Simulation summary

r²SCAN+D3(BJ) predicts that GeO2 in P41212 (at 6 GPa) (remark: doubtful: it includes the strain energy of another functional's geometry) has an enthalpy difference with respect to the P6222 structure of -194.8 meV/atom.
GGA-PBE predicts that SiO2 in P41212 (at 5 GPa) has an enthalpy difference with respect to the P6222 structure of -12.42 meV/atom.
r²SCAN+D3(BJ)-ATM gives CO2 in P3221 (at 9 GPa) an enthalpy difference with respect to the P6222 structure of -230.3 meV/atom.
LAK gives Mg2Ni in I4/mcm, No. 140 (at 20 GPa) (remark: doubtful: it includes the strain energy of another functional's geometry) an enthalpy difference with respect to the P6222 structure of 5.36 meV/atom.